DFT results

Calculations on Be3ZnTe2S2 (Cmm2) with PBEsol yield an average bond length from S to its 4 closest atoms of 2.220 angstrom. Calculations on NaMg2AlSe3S (Cm) with PBEsol yield an average bond length from S to its 4 closest atoms of 2.478 angstrom and an average bond length from Se to its 4 closest atoms of 2.593 angstrom. With r2SCAN, we obtain for CdHg4SeS4 (P1) an average bond length from S to its 4 closest atoms of 2.569 angstrom. Calculations on B8C4SeS3 (C2) with HSE06 yield an average bond length from S to its 4 closest atoms of 1.964 angstrom and an average bond length from Se to its 4 closest atoms of 2.021 angstrom. Calculations on In4Bi2SeS7 (Cm) with r2SCAN yield an average bond length from S to its 4 closest atoms of 2.726 angstrom and an average bond length from Se to its 4 closest atoms of 2.803 angstrom. With r2SCAN, we obtain for Ag2Cu4As2Se3S5 (Cm) an average bond length from S to its 4 closest atoms of 2.340 angstrom and an average bond length from Se to its 4 closest atoms of 2.462 angstrom. Calculations on Ag3TeSe2SF (Cm) with r2SCAN yield an average bond length from S to its 4 closest atoms of 2.473 angstrom and an average bond length from Se to its 4 closest atoms of 2.610 angstrom. Calculations on Ag2CdGeTe3S (P1) with HSE06 yield an average bond length from S to its 4 closest atoms of 2.509 angstrom. Calculations on Mg2NiSO3 (Amm2) with r2SCAN yield an average bond length from S to its 4 closest atoms of 2.372 angstrom. Calculations on LuScCu2O2SeS (Imm2) with r2SCAN yield an average bond length from S to its 4 closest atoms of 2.404 angstrom. With r2SCAN, we obtain for Cd2Hg4SeS5 (P1) an average bond length from S to its 4 closest atoms of 2.567 angstrom. Calculations on Sn4Hg2S3Te3 (Pm) with HSE06 yield an average bond length from S to its 4 closest atoms of 2.780 angstrom.